Simulation summary

Task: estimate the r²SCAN result for the (0001) surface of Pt2Si3 (P63/mmc) (6.0 Å film).
Answer: calculated E_gap 0.00 eV

Q: What does RPBE give for the (110) surface plane of tetragonal WGe2 (I4/mmm, #139) (11.7 Å thick film) (remark: doubtful: it includes the strain energy of another functional's geometry)?
A: The specific surface energy is 1.52 J/m2.

Task: estimate the HSE06 result for the (11-20) surface of InGaAlAs3 (P3m1) (8.3 Å film).
Answer: calculated lowest direct band-gap energy E_dir 1.851 eV

Task: estimate the PBE0 result for tetragonal ordered Hf0.5Ti0.5O2 (I41/a, #88).
Answer: calculated E_gap 5.57 eV
Measurements on Hf0.5Ti0.5O2 (orthorhombic, Pbcn) find an optical gap of 3.42 eV (nanostructure, nanocrystalline sputtered film, allowed indirect transition, optical transmission).

Q: What does PBEsol+D3(BJ) give for the (311) surface plane of cubic Mg (Fm-3m, #225) (9.5 Å thick film)?
A: The electron work function is 3.69 eV.
Experimentally, Mg (P63/mmc) has a work function of 3.62 eV (polycrystal, photoelectric effect).

Q: What does PBEsol give for the (100) surface plane of tetragonal ordered Cd0.6Hg0.4Te (I-4m2, #119) (9.2 Å thick film)?
A: The conduction band minimum below the vacuum level is 4.17 eV.

Q: What does PBE give for a neutral Si vacancy (next to 1 Co, 3 Ni and 5 Ti) in Ti2CoNiSi2 (Pmn21) (24-atom cell, from the pure elements)?
A: The defect formation energy is 3.50 eV.

Task: estimate the r²SCAN result for Sn substituting for Al in T2-MgAl2C2 (P-3m1) (1 in 12) (remark: doubtful).
Answer: total magnetic moment per cell 0.125 μ_B and largest local magnetic moment (spin contribution) 0.024 μ_B